First-principles data

Q: What does r²SCAN+rVV10 give for the band of the antisymmetric Si-H stretch of SiH3 bonded to Ge (2 modes per cell) at the reacting site after the step SiH3CH3(g) → SiH3* + CH3* (at the two atoms of one dimer (bare Si and bare Ge)) on otherwise H-covered Si(001)-2×1 (2.4 nm² cell) (remark: the product may have lower forms)?
A: The ν̃_harm of the band's lowest-wavenumber component is 2210 cm⁻¹ and the max. harmonic freq. in the band is 2217 cm⁻¹.

Q: What does r²SCAN+rVV10 give for a loss peak (mostly the O-H stretch of weakly hydrogen-bonded OH bonded to Si; the higher in wavenumber of 2 such) in the infrared difference spectrum (after less before, reacting groups only, field normal to the surface, 20 cm-1 line width) of the step O-H* + Hf(OEt)4 → O-Hf(OEt)3* + EtOH on alpha-cristobalite SiO$_2$ (101) surface carrying 4.9 × 10¹⁴ single silanols/cm² (1.6 nm² surface cell) (remark: not checked against measurements; the product may have lower forms)?
A: The decrease in IR intensity per cell (single-line equivalent, matched by peak height) is 8.9 km/mol.

Task: estimate the LC-ωPBE-D3(BJ)/SMD//B3LYP-D4 result for the aqueous cleavage of the Ge-Ge bond of GeH-Ge at a corner of a ten-atom cage cut from germanium and capped with H, as on a (111) face (a cluster model of germanium) by F⁻ (3 further explicit waters, etchant at 1 mol/L, direct path with no adduct) (remark: this method missed its lab check; the change with temperature is unreliable; ωB97M-V's barriers for Ge and SiGe are far above those from measured etch rates).
Answer: log₁₀(k$_{TST}$/s⁻¹) per bond (80 °C, [etchant] = 1 M) -15.0

Q: What does optB88-vdW//rev-vdW-DF2 give for HfNBr$_3$(ads) → HfNBr$_2$(ads) + Br(ads) on HfN(100) with mixed Hf/N termination (remark: this method puts whole depositions too far uphill)?
A: The ΔE of reaction with adsorbates at infinite separation is 0.29 eV.

Task: estimate the ωB97X-D3(BJ) (ωB97X-V for some structures) result for the gas-phase protolysis Ru(Me-amd)2(CO)2 + CH3OH → Ru(Me-amd)(CH3O)(CO)2 + HMe-amd (HMe-amd: N,N'-dimethylacetamidine, Me-amd: N,N'-dimethylacetamidinate).
Answer: ΔS$_r$(T = 298 K, P = 1 bar) 31.8 J/(mol K) and ZPE contribution to the enthalpy of reaction 0.9 kJ mol⁻¹

Task: estimate the DD-PBE0 on HSE06 geometries result for Co on Sn's site in rutile SnO2 [P42/mnm] (charge -1, spin 2, about D2h symmetry, nucleus: Sn with 6 O at 2.04 to 2.09 Å, 3.15 Å from the atom with the most spin, mean of 2 alike).
Answer: Voronoi atomic spin population ρ 0.000 electrons

Q: What does r²SCAN+rVV10 give for (0001)-oriented wurtzite Al$_{0.67}$Sc$_{0.33}$N between short-circuited titanium-terminated TiN(111) electrodes (8 cation planes thick, ordered alloy with zigzag chains of the rarer cation, rock-salt TiN strained to fit the film, single domain, with 1/3 F added for each outermost cation at its top interface, polarized away from the top interface) (remark: not checked against measurements; the electrode is strained by up to 5.6%; an interface reacted)?
A: The out-of-plane strain ε$_{33}$ at the film's midplane (reference: bulk at the same in-plane lattice) is 0.7 %.

Task: estimate the RPBE + defect scattering theory result for interstitial N next to a vacancy of Al in Al3V [I4/mmm] (vacancy on the 4d Al site, D022 structure) (remark: not checked against measurements; only the initial slope, as a whole at.% may add far less).
Answer: Δρ$_0$,avg/c in the dilute limit 145 μΩ cm per at.%

Task: estimate the BEEF-vdW on rev-vdW-DF2 geometries result for an ordered monolayer of the phosphonic acid C2H7O3P (R-PO(OH)2 → RPO3H* + ½ H2, R = ethyl) on clean Al(111) single-crystal surface (coverage 3.63 molecules nm⁻², 1 per surface cell) (remark: not checked against measurements; a thicker slab binds a little more weakly).
Answer: energy of reaction per attached molecule starting from the unfunctionalised substrate and the gas (negative if downhill) -2.36 eV

Q: What does LAK on r²SCAN geometries give for an O atom (bonded to 2 In and 1 Ga; 3.21 Å from the defect) at an O vacancy with one H 3.9 Å away (charge -1; as H on metal; the missing O was bonded to 2 Ga and 1 Zn; the metals nearest to the vacant site are Ga at 1.3 Å, Ga at 2.1 Å, In at 2.1 Å, Ga at 3.3 Å and Ga at 3.4 Å) in amorphous indium gallium zinc oxide with an atomic ratio of In:Ga:Zn = 1:2:1 (remark: such values missed their lab check; a learned potential made the glass; metals trap two of the electrons, and in HSE06 such forms are almost never as stable as charge +1)?
A: The C_Q (e²qQ/h) of ¹⁷O is 4.20 MHz.

Task: estimate the r²SCAN on HSE06 geometries result for an Al-on-Hf substitution complexed with a Li interstitial defect in monoclinic HfO$_2$ (charge +1, spin 1/2, about C1 symmetry, nucleus: Hf with 7 O at 2.05 to 2.23 Å, 2.2 Å from the atom with the most spin).
Answer: Voronoi atomic spin population ρ -0.014 electrons

Q: What does r²SCAN give for an In atom (neighbours O at 2.02, 2.07, 2.08 and 2.27 Å; H at 2.44 Å; nearest metal Zn at 2.97 Å; 2.26 Å from the defect) at an O vacancy with one H 2.0 Å away (charge 0; as H on metal; the missing O was bonded to 1 In, 1 Ga and 1 Zn; the metals nearest to the vacant site are Ga at 1.7 Å, In at 2.3 Å, Zn at 2.6 Å, Zn at 2.9 Å and Ga at 3.4 Å) in amorphous indium gallium zinc oxide with an atomic ratio of In:Ga:Zn = 2:1:1 (remark: not checked against measurements; a learned potential made the glass; this method's Ga and In couplings were 30 to 70% too small in two measured radicals; the isotropic part lacks core polarization; this form is never the stable one in HSE06)?
A: The isotropic hyperfine interaction with the indium-115 nucleus is 97.0 MHz, the ¹¹⁵In HFCC (smallest-magnitude principal component) is 75.0 MHz, the principal ¹¹⁵In hyperfine coupling constant of intermediate magnitude is 77.0 MHz and the principal ¹¹⁵In hyperfine coupling constant of greatest magnitude is 137 MHz.

Task: estimate the r²SCAN on HSE06 geometries result for a Be-on-Ga substitution complexed with a Mn-on-Ga substitution in wurtzite GaN [P6$_3$mc, hexagonal] (charge -1, spin 2, about Cs symmetry, nucleus: N with 1 Be at 1.83 Å, 1 Mn at 1.92 Å and 2 Ga at 1.97 Å, 1.92 Å from the atom with the most spin).
Answer: Voronoi atomic spin population ρ -0.062 electrons

Task: estimate the PBEsol with a finer k-mesh on r²SCAN+rVV10 geometries result for the TiN/o-ZrO$_2$/TiN stack in short circuit ((001)-oriented Pca2_1 film, Ti-terminated (111) electrodes) (8 cation planes thick, rock-salt TiN strained to fit the film, abrupt single-domain model, polarization counted from cubic fluorite, with 1/2 H added for each outermost cation at its top interface, polarized toward the top interface) (remark: the same calculation in HSE06 missed its lab check).
Answer: E$_C$ − E$_F$ at the interface that the polarisation points away from 0.77 eV, φ$_{Bn}$ at the interface where P points from the film into the electrode 0.52 eV, hole SBH at the interface on the tail side of the polarization vector 3.08 eV and hole Schottky barrier height with polarization pointing toward the interface 3.33 eV

Task: estimate the ωB97M-V/SMD//B3LYP-D4 result for the aqueous oxidation of the Si-H bond of SiF3-H by ClO⁻ (3 further explicit waters, etchant at 1 mol/L, multistep oxidation) (remark: this method missed its lab check; no saddle was found, so a constrained structure stands in for it).
Answer: Gibbs free energy of the first transition state (Si-O bond formation) relative to the separated reactants at 25 °C 29.7 kJ mol⁻¹

Q: What does BEEF-vdW on rev-vdW-DF2 geometries give for an ordered monolayer of the alkyne C10H18 (R-C≡CH → RCC* + ½ H2, R = octyl) on bare Ag(111) (3.97 molecules per nm², 2 per cell) (remark: this kind of calculation missed its lab check; such changes were mostly too negative)?
A: The overlayer-induced change in work function ΔW is -1.20 eV.

Task: estimate the GGA-PBEsol result for Co interface diffusion at the Cu(111) ∥ β-Si$_3$N$_4$(0001) CSL interface (coincidence-site match of 9:1 surface cells, θ = 0°, Si$_3$N$_4$ strain -0.3%, -0.3%) (remark: the same calculation in r2SCAN missed its lab check; an idealized interface).
Answer: substitutional cobalt energy relative to the most stable cobalt state there 0.00 eV, relative energy of the substitutional Co–vacancy pair on Cu sites, referenced to the most stable Co state there 0.89 eV and relative stability of the Co interstitial/interstitialcy (energy above the lowest-energy Co state there) 0.48 eV

Task: estimate the ωB97M-V/SMD//B3LYP-D4 result for the aqueous cleavage of the Si-H bond of SiH2(GeH3)-H (a cluster model of SiGe) by NH2O⁻ (3 further explicit waters, etchant at 1 mol/L, associative path) (remark: this method missed its lab check).
Answer: electronic complexation energy (reactant complex minus separated reactants) -23.1 kJ mol⁻¹, electronic energy ΔE of the addition intermediate referenced to the free reactants -48.7 kJ mol⁻¹, ΔE‡_elec (separated reactants → TS2, Si–H bond rupture with H transfer) 22.3 kJ mol⁻¹ and relative electronic energy of the product complex (separated reactants set to zero) -96.2 kJ mol⁻¹

Task: estimate the ωB97M-V//r²SCAN+rVV10 result for the reaction O-H* + ZnEt2 → O-ZnEt* + C2H6 (first ligand exchange) on chlorinated α-Al$_2$O$_3$(0001) with 5.1 on-top Cl and 5.1 bridging OH per nm² (1.37 nm² supercell) (remark: r2SCAN+rVV10 missed its lab check on barriers; a lower path may exist).
Answer: activation energy from the adsorbed state 0.83 eV, transition-state energy relative to the separated reactants 0.39 eV, barrier for the back reaction out of an intermediate 2.52 eV and energetic span δE, max(E$_j$ − E$_i$) with state j after state i, desorption included 0.83 eV

Task: estimate the PBEsol on HSE06 geometries result for a Ti-on-Mg substitution complexed with an O-site vacancy in MgO [Fm$\bar{3}$m, cubic] (charge 0, spin 1, about C4v symmetry, nucleus: Ti with 5 O at 2.14 to 2.27 Å, part of the defect and with the most spin) (remark: transition-metal guests' couplings missed their lab check; the orbital term is left out, and may be large).
Answer: A$_{dip}$(⁴⁷Ti) (A∥ = A$_{iso}$ + 2A_dip) -6.55 MHz

Q: What does r²SCAN give for an O atom (bonded to 3 Ga; 3.79 Å from the defect) at two interstitial H from a split H2 (charge 0; as one H on metal and a hydroxyl; the metals nearest to either H are In at 1.8 Å, Ga at 2.3 Å, In at 2.7 Å, In at 2.7 Å and In at 2.8 Å) in amorphous In-Ga oxide (In:Ga = 1:1) (remark: not checked against measurements; a learned potential made the glass; with the core hole its sign may differ)?
A: The initial-state chemical shift of the O 1s binding energy from its mean in the defect-free film is 0.14 eV and the initial-state oxygen 1s core-electron binding energy minus that of the same atom without the defect is -0.05 eV.

Task: estimate the harmonic transition-state theory on rev-vdW-DF2 result for the elementary step CH$_3$N* + * → CH$_3$* + N* on NiAl(100) with Al termination (remark: this method missed its lab check on barriers).
Answer: 200 °C forward rate constant, log10(k/s⁻¹) -2.7, 300 °C forward rate constant, log10(k/s⁻¹) 0.3, 400 °C forward rate constant, log10(k/s⁻¹) 2.4 and log10 of the reverse rate constant in s⁻¹ at 300 °C, per site at unit coverages -9.5

Task: estimate the r²SCAN result for an Ag-on-Hf substitution in HfZrO$_4$ [Pc, monoclinic] (spin state with total moment 1 μB for defect charge -2 and 0 μB for defect charge -3) (remark: the host also self-traps holes; such barriers missed their lab check, and real ones can be far lower).
Answer: Marcus activation energy for hole capture by the defect in charge state -3 0.46 eV

Q: What does r²SCAN give for magnesium-substituted bulk AlN in the graphite-like hexagonal phase (sheets held planar, 6.25% of cations substituted, compensated by removing 2.08% of the nitrogen) (σ = 0, single SQS configuration, Al$_{45}$Mg$_3$N$_{47}$) (remark: not checked against measurements)?
A: The relative energy with respect to the wurtzite phase is 163.7 meV per formula unit.

Task: estimate the r²SCAN+rVV10 result for the reaction OH* + H2S → SH* + H2O (surface group's replacement) on hydroxylated anatase-phase TiO$_2$ (001), terminal OH site density 4.7 per nm² (1.28 nm² supercell).
Answer: d_Ti-S (new bond, final state) 2.29 Å

Q: What does HSE06 on r²SCAN geometries give for an O atom (bonded to 3 Ga; 2.48 Å from the defect) at an O vacancy holding two H (charge 0; as two H on metals; the missing O was bonded to 1 In and 2 Ga; nearest metals Ga at 2.0 Å, In at 2.0 Å, Ga at 2.4 Å, Ga at 3.0 Å and Ga at 3.2 Å) in a-InGaO (In:Ga = 1:5) (remark: such values missed their lab check; a learned potential made the glass)?
A: The C_Q (e²qQ/h) of ¹⁷O is 4.30 MHz.

Task: estimate the rev-vdW-DF2 result for the sublimation of CdI$_2$ (layered P3m1 structure, 10 f.u. per primitive cell) (remark: this method missed its lab check on differences between like compounds; this functional's sublimation energies depend on the pseudopotentials).
Answer: static-lattice sublimation energy 137.7 kJ mol⁻¹ and molar enthalpy of sublimation at T = 298 K, taken as the electronic sublimation energy minus 2RT 132.7 kJ mol⁻¹

Q: What does r²SCAN give for Mg on Ga's site next to a vacancy of As in zinc-blende GaAs [F-43m] (charge 0, atom: Ga with 3 As at 2.53 to 2.54 Å and 1 Mg at 3.15 Å, 2.0 Å from the defect)?
A: The ground-state Bader charge of Ga is 0.12 e and the Ga Bader charge variation ΔQ with respect to the perfect lattice is -0.55 e.

Q: What does r²SCAN give for an O atom (neighbours Ga at 1.83 Å (which has 4 O), In at 2.18 Å (6 O), In at 2.21 Å (6 O); 3.71 Å from the defect) at an O vacancy with one H 2.3 Å away (charge -1; as H on metal; the missing O was bonded to 1 In and 2 Ga; the metals nearest to the vacant site are Ga at 1.5 Å, Zn at 1.6 Å, Zn at 2.3 Å, Ga at 2.5 Å and Ga at 3.0 Å) in amorphous InGaZnO4 (remark: not checked against measurements; a learned potential made the glass; metals trap two of the electrons, and in HSE06 such forms are almost never as stable as charge +1; without the cell's charged background, about 0.2 eV higher per unit of positive charge; with the core hole its sign may differ)?
A: The initial-state chemical shift of the O 1s binding energy from its mean in the defect-free film is -0.02 eV and the initial-state oxygen 1s core-electron binding energy minus that of the same atom without the defect is 0.56 eV.

Q: What does r²SCAN give for AlP (F-43m) with 6.25% of the Al atoms replaced by Ge (1.5×10²¹ cm⁻³) (host at its undoped r2SCAN lattice constants, with an ordered array of neutral impurities) (remark: not checked against measurements)?
A: The ⟨Δa/a⟩ expected on full cell relaxation is -0.014 %, the dopant lattice expansion coefficient β = (Δa/a)/N is -0.09 Å³ and the calculated change in E$_g$ due only to the lattice strain from the dopants is -0.001 eV.

Task: estimate the r²SCAN+rVV10 result for (Zn, W) co-doped monoclinic Hf$_{0.5}$Zr$_{0.5}$O$_2$ (P21/c) with 6.25% Zn and 6.25% W on the cation sites (σ = 0, single SQS configuration, Hf$_{14}$Zr$_{14}$Zn$_2$W$_2$O$_{64}$) (remark: not checked against measurements).
Answer: shortest lattice parameter of the pseudocubic cell 5.095 Å, length of the middle pseudocubic axis 5.186 Å and long-axis lattice parameter of the pseudocubic cell 5.259 Å

Task: estimate the GGA-PBEsol result for an α-In$_2$Se$_3$-type monolayer of In$_2$SeTe$_2$ (Te-In-Se-In-Te from the bottom) (in a form with sixfold metals and the middle anion centred (AbCaB), on its own relaxed lattice) (remark: not checked against measurements; the gap closes away from the polar form, so it's sensitive to the k-mesh).
Answer: energy relative to the polar form 198.80 meV per 5-atom cell